Computed values

tetragonal BaIrGa$_6$ (P4/mmm, no. 123) by r2SCAN+SOC => N(E) within ~0.4 eV of E$_F$ 0.379 states/eV per atom
monoclinic ordered Mg$_{0.25}$Zn$_{0.75}$S$_{0.5}$Te$_{0.25}$Se$_{0.25}$ (Pm, no. 6) by DFT-HSE06 => CBM effective mass 0.19 m_0
tetragonal ZrCu$_2$Si$_2$ (I4/mmm, no. 139) by DFT-r2SCAN => N(E) within ~0.2 eV of E$_F$ 0.244 states/eV per atom
WRh3 (P63/mmc), (10-11) surface, 9.6 Å film by DFT-PBEsol => work function Φ 4.68 eV
rhombohedral ordered Mg$_{0.5}$Zn$_{0.5}$Se$_{0.5}$Te$_{0.5}$ (R3m, no. 160), point defect Sb$_{\mathrm{Se}}$, 1 of 7 replaced by DFT-r2SCAN => net spin magnetization integrated over the cell 1 μB, maximum site-projected spin moment 0.293 μB
Pt2Pd2Sn, (100) film, about 9 Å thick ({100} on the underlying tetragonal axes) by DFT-r2SCAN => work function Φ 4.81 eV
tetragonal Mg$_2$Ag$_2$In (P4/mbm, no. 127) by DFT-HSE06 (remark: doubtful: it includes the strain energy of another functional's geometry) => enthalpy of formation -0.17 eV atom⁻¹
rhombohedral Ti$_2$Se$_3$ (R-3c, no. 167) by r2SCAN+D3(BJ)-ATM => enthalpy of formation -1.32 eV atom⁻¹
rhombohedral Ga$_6$AlPAs$_6$ (R3m, no. 160) by DFT-HSE06 => calculated max. energy gap near E$_F$ 1.618 eV, calculated energy separation between the highest filled and lowest empty states 1.618 eV
trigonal ScInCrWO$_8$ (P3m1, no. 156) by DFT-HSE06 => calculated electronic band gap 3.24 eV
monoclinic Pd$_5$Se (C2/m, no. 12) by HISS => N(E) within ~0.2 eV of E$_F$ 0.487 states/eV per atom
(001)-oriented tetragonal Ir$_2$NiO$_6$ surface (P4$_2$/mnm, no. 136), 9.2-Å-thick slab by DFT-PBEsol => average nearest-neighbor distance 1.876 Å, distance between the top and bottom atomic planes of the slab 7.926 Å, minimum nearest-neighbour distance 1.821 Å
tetragonal Mg$_3$ZrPd$_4$ (P4/mmm, no. 123), neutral point defect Vac$_{\mathrm{Mg}}$ (14-fold site), 32-atom cell, μ$_i$ = μ$_i$(pure element) by PET-MAD-S 1.6 (machine-learned potential) => E$_f$ 2.14 eV
tetragonal Hf$_3$VIr$_{12}$ (P4/mmm, no. 123), point defect Pd$_{\mathrm{Ir}}$ (site 2 of 5), 1 of 24 replaced by PET-MAD-S 1.6 (machine-learned potential) => ΔE$_{sub}$ 0.57 eV
(100)-oriented monoclinic Ag$_2$Cu$_7$ surface (C2/m, no. 12), 10.4-Å-thick slab by DFT-HSE06 => N(E) within ~0.2 eV of E$_F$ 0.244 states/eV per atom
(110)-oriented monoclinic In$_2$F$_3$ surface (C2/m, no. 12), 8.2-Å-thick slab by DFT-HSE06 => surface energy γ 0.14 J m⁻²
Ti5Sn (Cmmm), (100) surface, 6.0 Å film by DFT-r2SCAN => work function Φ 3.90 eV
tetragonal NiCu$_6$Zn (P4/mmm, no. 123) by DFT-HSE06 (remark: doubtful: it includes the strain energy of another functional's geometry) => enthalpy of formation -0.01 eV atom⁻¹
Mg2ZnO3 (Cmmm), (010) surface, 19.1 Å film by DFT-HSE06 => calculated minimum vertical band gap 4.609 eV
InAlSe3 (R3m), sheet, 2 layers by rVV10 => cleaving energy 0.43 J m⁻²
(10-10)-oriented rhombohedral Sc$_4$Ru$_3$Ga surface (R-3m, no. 166), 3.9-Å-thick slab by HSEsol => work function Φ 3.13 eV
monoclinic CaGa$_4$O$_7$ (C2/c, no. 15), point defect Pb$_{\mathrm{Ga}}$ (site 2 of 2), 1 of 8 replaced by DFT-r2SCAN => net spin magnetization integrated over the cell 1 μB, maximum site-projected spin moment 0.212 μB
triclinic Cd$_4$Zn$_2$SeTe$_5$ (P1, no. 1), point defect Ga$_{\mathrm{Cd}}$ (site 3 of 4), 1 of 8 replaced by DFT-r2SCAN => unit-cell edge length a 4.446 Å, lattice constant b 7.313 Å, c-axis lattice parameter 11.93 Å, average bond length at the dopant site (4 nearest neighbors) 2.820 Å, relative change in volume per atom -0.201 %
(100)-oriented orthorhombic Sc$_3$SeS$_2$ surface (Immm, no. 71), 5.5-Å-thick slab by HSE12s (remark: doubtful: it includes the strain energy of another functional's geometry) => surface energy γ 0.96 J m⁻²